Calculated properties

compound & symmetry & case & method & remark & result \\
\hline
CaPd$_5$ & P6/mmm & fixed SrPd$_5$ cell & LDA & - & average nearest-neighbor distance ⟨d$_{NN}$⟩ 2.717 Å; average distance from the Ca site to its 18 nearest neighbors 3.303 Å \\
ZnTiNiO$_4$ & Imma & - & GGA-PBE & - & cell volume per atom 10.8 Å3/atom \\
Sc$_2$GaAl$_2$As$_5$ & Imm2 & - & SevenNet-0 (machine-learned potential) & without LO-TO splitting & highest-frequency Γ mode without LO–TO splitting 299 cm-1 \\
AlGa3O6 & Cm & +1% uniaxial strain along [001] & PET-MAD-S 1.6 (machine-learned potential) & - & cell volume per atom 10.2 Å3/atom \\
ordered MoSe$_{0.75}$Te$_{1.25}$ & Pm & (001) biaxial strain, ε$_∥$ = -3%, ε$_⊥$ = 0 & GLLB-SC & doubtful & conduction-band effective mass 0.43 m_e \\
CdSnSb2 & I-42d & +1.5% biaxial strain in the (001) plane & PET-MAD-S 1.6 (machine-learned potential) & - & cell volume per atom 35.3 Å3/atom \\
NbWCN & Pmm2 & - & PET-OMat-S (machine-learned potential) & - & formation enthalpy -0.61 eV per atom \\
ordered Ga$_{0.5}$Al$_{0.5}$N & Cm & - & MACE-MPA-0+D3(BJ) (machine-learned potential) & - & cell volume per atom 10.9 Å3/atom \\